First-principles data

formula; space group; system; theory; result
TiMo2; I4/mmm; (110) facet, 11.0 Å film; r2SCAN; density of electronic states g(E) within roughly 0.2 eV on either side of the Fermi level 0.849 states/eV per atom
TiIr3; P6_3/mmc; -; r2SCAN; density of electronic states g(E) within roughly 0.2 eV on either side of the Fermi level 0.748 states/eV per atom
Fe2Pt2Ni5; -; film, in (100) orientation,, about 12 Å thick (on the ordered crystal's own axes); r2SCAN; "density of electronic states g(E) within roughly 0.2 eV on either side of the Fermi level 0.850 states/eV per atom; spin polarization around the Fermi energy -67.01 %; largest atomic spin magnetic moment 3.068 μB"
YAlSi; P-62m; (10-10) facet, 18.1 Å film; PBEsol; density of electronic states g(E) within roughly 0.2 eV on either side of the Fermi level 0.510 states/eV per atom